Simulation summary

At the DFT (PBEsol) level, Fe₃Ga₂Si₄ (Cmcm, #63) (at the lattice parameters of Fe₃Al₂Si₄) shows a near-Fermi-level density of states (DOS, window half-width ≈ 0.4 eV) of 0.324 states/eV per atom.

According to hybrid DFT (HSE06), Ni5Sn2 (P4/mmm) (on the lattice of Pt5Sn2) has a C33 of 59.93 GPa, a C44 of 29.42 GPa, a Voigt-Reuss-Hill Poisson ratio ν_VRH of 0.191, a polycrystalline longitudinal sound velocity of 2.963 km s⁻¹, a transverse elastic wave velocity in the polycrystal of 1.832 km s⁻¹ and a Debye temperature from elastic wave velocities of 232.1 K.

According to DFT (PBEsol), YScTa₂O₈ (I-4, #82) (remark: doubtful) has a harmonic mean of the directional hole effective masses of 1.777 m_e.

According to HSE12s, Sc₂Pt₆B (Fm-3m, #225) has a calculated bandgap of 0.00 eV.

At the DFT (PBEsol) level, Ti₃VO₈ (C222, #21) shows a near-Fermi-level density of states (DOS, window half-width ≈ 0.4 eV) of 0.321 states/eV per atom, a spin polarization near the Fermi level of 80.21 % and a maximum site-projected spin moment of 0.839 μB.

According to hybrid DFT (HSE06), HfFe₄Pt (F-43m, #216) (parallel magnetic moments) has a maximum site-projected spin moment of 2.770 μB.

At the mBEEF level, C2P2O6S2 (C2/c) (at 6 GPa) shows a calculated bandgap of 2.12 eV.

At the DFT (r2SCAN) level, monoclinic gadolinium niobate (ε = +2% along [010], all other strain components zero) shows a net magnetic moment μ of 1.17 μ_B/atom.

According to r²SCAN+D3(BJ), Sr₂GeO₂Te₂ (C2/m, #12) has a calculated minimum direct band gap of 1.059 eV.

At the DFT (PBEsol) level, NaNdO₂ (R-3m, #166) (under 3 GPa) shows an a-axis length of 3.476 angstrom, a c lattice constant of 16.20 angstrom, a crystal density of 5.854 g/cm^3, a mean nearest-neighbour distance of 2.378 angstrom, a shortest O–neighbor distance in the first coordination shell of 2.334 angstrom and a longest O–neighbour distance in the first coordination sphere of 2.511 angstrom.

According to WC, ordered Hf₀.₇₅Zr₀.₂₅Cu (P4/mmm, #123) (remark: doubtful) has a net magnetic moment μ of 0.13 μ_B/atom.

At the SCAN level, α-tantalum hemicarbide (P-3m1, #164) ((10-10) plane strained biaxially by -3%) shows a near-Fermi-level density of states (DOS, window half-width ≈ 0.2 eV) of 0.216 states/eV per atom.

According to RS-DDH, Ta2SnO6 (C2/c) (at 10 GPa) has a calculated minimum direct band gap of 3.184 eV.

According to DFT (PBEsol), ordered In₀.₂₅Al₀.₅Ga₀.₂₅Sb₀.₇₅As₀.₂₅ (Pm, #6) has a volume per atom of 28.7 Å^3/atom.

According to HSE06+D3(BJ), C₆H₄S₄ (P2₁/c, #14) has a calculated bandgap of 2.20 eV.

According to TASK, BaSrCa₂P₂O (I4mm, #107) has a calculated minimum direct band gap of 1.886 eV.